Calculated properties

* Ti in Fm-3m, (001) surface, 12.3 Å film: PW91 density of states within about 0.2 eV of the Fermi energy 2.128 states/eV per atom
* Ni3Al4 in C2/m, (110) surface, 10.8 Å film: rev-vdW-DF2 density of states within about 0.2 eV of the Fermi energy 0.533 states/eV per atom
* TaRhTe4 in Pmn21, sheet, 2 layers: r2SCAN+D3(BJ) (remark: doubtful) density of states within about 0.2 eV of the Fermi energy 0.121 states/eV per atom
* HfZrTi2N4 in I4/mmm, No. 139, (100) face, t_film = 6.6 Å: DFT (PBE) density of states within about 0.2 eV of the Fermi energy 0.415 states/eV per atom
* WMo2C3 in P-6m2, No. 187, (11-20) face, t_film = 5.8 Å: DFT (PBE) density of states within about 0.2 eV of the Fermi energy 0.547 states/eV per atom
* K2NiF4-type Sr2CrO4: DFT (r2SCAN) density of states within about 0.2 eV of the Fermi energy 0.425 states/eV per atom, spin polarization near EF 100 %, largest atomic spin magnetic moment 2.012 Bohr magnetons
* Ti2CN in P4/mmm, No. 123, (110) face, t_film = 4.2 Å: DFT (LDA) density of states within about 0.2 eV of the Fermi energy 0.365 states/eV per atom
* NbWS4 in Pm, No. 6, two-dimensional crystal, 1 ML: rev-vdW-DF2 density of states within about 0.2 eV of the Fermi energy 0.469 states/eV per atom
* Ru2Ir, (0001)-oriented film, ~13 Å slab cut parallel to {111} of the cubic parent structure, with Fe occupying the outermost Ru sites: PW91 density of states within about 0.2 eV of the Fermi energy 1.215 states/eV per atom, spin polarization near EF -29.66 %, largest atomic spin magnetic moment 2.662 Bohr magnetons
* Zr2InC MAX phase, (11-20) face, t_film = 8.3 Å: DFT (LDA) density of states within about 0.2 eV of the Fermi energy 0.807 states/eV per atom
* Ta2NbC3 in P-3m1, No. 164: DFT (PBEsol) density of states within about 0.2 eV of the Fermi energy 0.304 states/eV per atom, Hill shear modulus 222.9 GPa, Young's modulus (Voigt–Reuss–Hill average) 548.0 GPa, elastic stiffness coefficient c11 619.4 GPa, elastic stiffness coefficient c12 173.2 GPa, elastic stiffness coefficient c13 219.0 GPa
* PdCrSb2, (10-10)-oriented film, t ≈ 7 Å, outermost Sb atoms replaced with As: DFT (PBE) density of states within about 0.2 eV of the Fermi energy 0.541 states/eV per atom, spin polarization near EF 4.39 %, largest atomic spin magnetic moment 2.879 Bohr magnetons
* Ta2PdS6 in C2/m, sheet, 2 layers: DFT (LDA) density of states within about 0.2 eV of the Fermi energy 0.145 states/eV per atom
* hcp Cu, (0001) face, t_film = 19.1 Å: rSCAN density of states within about 0.2 eV of the Fermi energy 0.330 states/eV per atom
* TiAl in P-6m2, No. 187, (11-20) face, t_film = 8.5 Å: DFT (PBE) density of states within about 0.2 eV of the Fermi energy 0.885 states/eV per atom
* Ta3Cu in Pm-3m, No. 221, (111) face, t_film = 7.0 Å: DFT (PBEsol) density of states within about 0.2 eV of the Fermi energy 1.041 states/eV per atom
* Zr2SiGe in Pmn2_1, No. 31: DFT (PBEsol) density of states within about 0.2 eV of the Fermi energy 0.237 states/eV per atom
* Nb4TiN5 in I4/mmm, No. 139, (110) face, t_film = 8.8 Å: DFT (PBE) density of states within about 0.2 eV of the Fermi energy 0.479 states/eV per atom
* Au9HgSn2 in C2, No. 5, (100) face, t_film = 8.8 Å: DFT (PBE) density of states within about 0.2 eV of the Fermi energy 0.313 states/eV per atom
* MnPdGe in P-62m, (10-10) surface, 16.3 Å film: DFT (r2SCAN) density of states within about 0.2 eV of the Fermi energy 0.355 states/eV per atom, spin polarization near EF -13.18 %, largest atomic spin magnetic moment 3.938 Bohr magnetons
* ThPt2Si2 in P4/nmm: DFT (r2SCAN) density of states within about 0.2 eV of the Fermi energy 0.302 states/eV per atom
* Sc2BC2, (110)-oriented film, t ≈ 9 Å, outermost Sc atoms replaced with Be: DFT (PBEsol) density of states within about 0.2 eV of the Fermi energy 0.437 states/eV per atom
* TiVO4 in Cmmm, No. 65, (100) face, t_film = 12.9 Å: DFT (PBE) density of states within about 0.2 eV of the Fermi energy 0.276 states/eV per atom, spin polarization near EF 99.59 %, largest atomic spin magnetic moment 0.964 Bohr magnetons
* orthorhombic PdSe2 in Pbca, (100) surface, 15.8 Å film: DFT (r2SCAN) density of states within about 0.2 eV of the Fermi energy 0.546 states/eV per atom